First-principles data

Fm-3m SrS(100) on I4/mmm Sr2ZnN2(001) / r2SCAN+rVV10 with HSE06 band edges / valence-band offset (film minus the substrate): -2.30 eV / conduction-band offset (film minus the substrate): -0.500 eV
tetragonal RbN3(112) on an orthorhombic CaZrO3(010) substrate / r2SCAN+rVV10 with HSE06 band edges / valence-band offset (film minus the substrate): -0.0293 eV / conduction-band offset (film minus the substrate): -0.103 eV
orthorhombic SrN6(011) on a tetragonal InGaAs2(100) [zincblende (110)] substrate / r2SCAN+rVV10 with HSE06 band edges / valence-band offset (film minus the substrate): -2.77 eV / conduction-band offset (film minus the substrate): 1.59 eV
rhombohedral NaHoS2(0001) on an orthorhombic AgCuS(100) substrate, coincidence cell 3 / r2SCAN+rVV10 with HSE06 band edges (remark: 4f levels left out) / valence-band offset (film minus the substrate): -0.620 eV / conduction-band offset (film minus the substrate): 1.36 eV
cubic BaF2(110) on a tetragonal CuGaS2(110) substrate / r2SCAN+rVV10 with HSE06 band edges / valence-band offset (film minus the substrate): -4.03 eV / conduction-band offset (film minus the substrate): 2.62 eV
tetragonal CdAs2(100) on a rhombohedral Al2O3(0001) substrate / r2SCAN+rVV10 with HSE06 band edges / valence-band offset (film minus the substrate): 4.41 eV / conduction-band offset (film minus the substrate): -2.88 eV
P63/mmc MoSe2(0001) on P-6m2 GaSe(0001) / r2SCAN+rVV10 with HSE06 band edges / valence-band offset (film minus the substrate): 0.151 eV / conduction-band offset (film minus the substrate): -0.228 eV
tetragonal ZnSiAs2(110) on a cubic GaAs(110) substrate / r2SCAN+rVV10 with HSE06 band edges / valence-band offset (film minus the substrate): -0.164 eV / conduction-band offset (film minus the substrate): 0.224 eV
P63mc MgTe(10-10) on R-3c Ga2O3(10-11) / r2SCAN+rVV10 with HSE06 band edges / valence-band offset (film minus the substrate): 3.20 eV / conduction-band offset (film minus the substrate): 1.68 eV
cubic Na2S(111) on a cubic BaSnO3(110) substrate / r2SCAN+rVV10 with HSE06 band edges / valence-band offset (film minus the substrate): 1.98 eV / conduction-band offset (film minus the substrate): 2.98 eV
cubic CaSe(100) on a chalcopyrite MgGeAs2(110) substrate, coincidence cell 2 / r2SCAN+rVV10 with HSE06 band edges / valence-band offset (film minus the substrate): -0.738 eV / conduction-band offset (film minus the substrate): 0.595 eV
ε-GaSe(0001) on an orthorhombic YF3(101) substrate / r2SCAN+rVV10 with HSE06 band edges / valence-band offset (film minus the substrate): 5.14 eV / conduction-band offset (film minus the substrate): -3.39 eV
cubic Hg3S2Cl2(100) on a cubic Ge(100) substrate / r2SCAN+rVV10 with HSE06 band edges / valence-band offset (film minus the substrate): -2.86 eV / conduction-band offset (film minus the substrate): -0.455 eV
cubic BaTe(100) on a tetragonal BaSe3(001) substrate / r2SCAN+rVV10 with HSE06 band edges / valence-band offset (film minus the substrate): 1.39 eV / conduction-band offset (film minus the substrate): 1.57 eV
hexagonal Si3N4(10-10) on a cubic ZnSe(110) substrate / r2SCAN+rVV10 with HSE06 band edges / valence-band offset (film minus the substrate): -1.67 eV / conduction-band offset (film minus the substrate): 1.78 eV
Cmc21 Mg2PN3(100) on Pnma LaGaO3(110) / r2SCAN+rVV10 with HSE06 band edges / valence-band offset (film minus the substrate): 2.81 eV / conduction-band offset (film minus the substrate): 2.45 eV
sodalite-type Ca4Al6O13(100) on a cubic InAs(100) substrate / r2SCAN+rVV10 with HSE06 band edges / valence-band offset (film minus the substrate): -2.21 eV / conduction-band offset (film minus the substrate): 3.09 eV
C2/c Nb2O5(100) on P63mc BeO(0001)B, fit 3 / r2SCAN+rVV10 with HSE06 band edges / valence-band offset (film minus the substrate): 0.567 eV / conduction-band offset (film minus the substrate): -4.92 eV
monoclinic SrNb2O6(010) on a cubic AlP(110) substrate / r2SCAN+rVV10 with HSE06 band edges / valence-band offset (film minus the substrate): -2.73 eV / conduction-band offset (film minus the substrate): -0.485 eV
cubic BaSnO3(100) on a cubic CdS(100) substrate, coincidence cell 2 / r2SCAN+rVV10 with HSE06 band edges / valence-band offset (film minus the substrate): -1.00 eV / conduction-band offset (film minus the substrate): -0.527 eV
scheelite-type ZrGeO4(001) on a cubic Ca3SnO(100) substrate / r2SCAN+rVV10 with HSE06 band edges / valence-band offset (film minus the substrate): -6.03 eV / conduction-band offset (film minus the substrate): -0.448 eV
R3c BiFeO3(11-20) on Pnma SrTa2O6(100) / r2SCAN+rVV10 with HSE06 band edges / valence-band offset (film minus the substrate): 1.04 eV / conduction-band offset (film minus the substrate): -0.383 eV
tetragonal MgH2(100) on a cubic CrN(100) substrate / r2SCAN+rVV10 with HSE06 band edges / valence-band offset (film minus the substrate): -3.03 eV / conduction-band offset (film minus the substrate): 0.233 eV
cubic La2O3(110) on a cubic BaZrO3(110) substrate / r2SCAN+rVV10 with HSE06 band edges / valence-band offset (film minus the substrate): 0.523 eV / conduction-band offset (film minus the substrate): 0.754 eV
cubic MgAl2O4(111) on a trigonal MgAl2C2(0001) substrate / r2SCAN+rVV10 with HSE06 band edges / valence-band offset (film minus the substrate): -3.92 eV / conduction-band offset (film minus the substrate): 0.820 eV
Pnma Ca2Si(011) on Cc Cu2GeS3(010) / r2SCAN+rVV10 with HSE06 band edges / valence-band offset (film minus the substrate): 1.17 eV / conduction-band offset (film minus the substrate): 0.615 eV
cubic GaAs(110) on a monoclinic Pb2O3(100) substrate / r2SCAN+rVV10 with HSE06 band edges / valence-band offset (film minus the substrate): 0.780 eV / conduction-band offset (film minus the substrate): 0.0984 eV
GaSe(0001) [P63/mmc] on a cubic K2O(111) substrate / r2SCAN+rVV10 with HSE06 band edges / valence-band offset (film minus the substrate): -0.794 eV / conduction-band offset (film minus the substrate): -2.22 eV
rhombohedral NaHoS2(10-14) on a cubic ZnAl2O4(110) substrate, coincidence cell 2 / r2SCAN+rVV10 with HSE06 band edges (remark: 4f levels left out) / valence-band offset (film minus the substrate): 1.95 eV / conduction-band offset (film minus the substrate): -0.982 eV
I-42d CuBSe2(110) on P-3m1 Ge2Sb2Te5(0001) / r2SCAN+rVV10 with HSE06 band edges / valence-band offset (film minus the substrate): -0.873 eV / conduction-band offset (film minus the substrate): 1.14 eV
cubic CdF2(110) on a tetragonal BaAu2O4(112) substrate / r2SCAN+rVV10 with HSE06 band edges / valence-band offset (film minus the substrate): -3.15 eV / conduction-band offset (film minus the substrate): -0.929 eV
P63mc MgTe(10-10) on Pmn21 Cu2ZnSiS4(010) / r2SCAN+rVV10 with HSE06 band edges / valence-band offset (film minus the substrate): 0.148 eV / conduction-band offset (film minus the substrate): 0.561 eV